Calculations on RbBiP2S6 [P21] with r2SCAN+rVV10 yield a formation energy per atom of -0.64 eV atom⁻¹.
With r2SCAN+rVV10, we obtain for I6 Mg1 Sc2 [C2/m, No. 12] a distance between the nearest magnesium and iodine atoms of 2.89 Å and a distance between the nearest scandium and iodine atoms of 2.91 Å.
With r2SCAN+rVV10, we obtain for Bi4 La8 Sb1 Te3 [R-3m, No. 166] an unscreened intraband plasma energy of 3.45 eV, a lowest plasmon excitation energy of 1.02 eV, an energy width of the transparent range above the plasmon of 0.28 eV, a solar absorptance α_s (opaque) of 64 %, a luminous transmittance of a 10 nm thick film of 42 % and an energy width ΔE of the hyperbolic window of 0.00 eV.
Calculations on Rb2MnZrSe4 [Fddd] with r2SCAN+rVV10 yield a principal component of the electric field gradient at the selenium site of 7.83 ×10²¹ V/m² and an EFG asymmetry parameter η at the Se site of 0.63.
With DFT (r2SCAN), we obtain for In1 O13 Pb4 Sb3 [R3m, No. 160] a density-of-states mass of conduction electrons of 0.31 m_0, a conduction-band effective DOS at 300 K of 4.4e+18 cm^-3, an energy distance from the lowest conduction band to the next of 1.32 eV, an effective mass of holes of 5.8 m_0, a density of states effective mass of holes of 14 m_0 and an effective density of states in the valence band at 300 K of 1.3e+21 cm^-3.
Calculations on C22H24CuN6O10 [P-1, No. 2] with r2SCAN+rVV10 yield a modulus of elasticity in shear of 5.7 GPa, a Young's modulus of 15.6 GPa, a Poisson's ratio ν of 0.36, a volumetric mass density of 1.68 g/cm^3, an inverse volume compressibility of 17.5 GPa and an elastic anisotropy (universal index) of 3.4.
With DFT (r2SCAN), we obtain for Sr1 Y3 Zn4 [P4/mmm, No. 123] a Bader partial charge averaged over Sr sites of 1.23 e, a Bader partial charge averaged over Y sites of 1.48 e and a Bader partial charge averaged over Zn sites of -1.41 e.
With DFT (r2SCAN), we obtain for CaPt2Si3 [C2/m] a Ca 3d partial density of states at the Fermi level per eV per Ca atom of 0.18, a Pt 5d partial density of states at the Fermi level per eV per Pt atom of 0.14 and a Si 3p partial density of states at the Fermi level per eV per Si atom of 0.18.